We ran r2SCAN+U on YCoB2O6 (P2/c) and found that its volume per atom is 10.4 Å3/atom.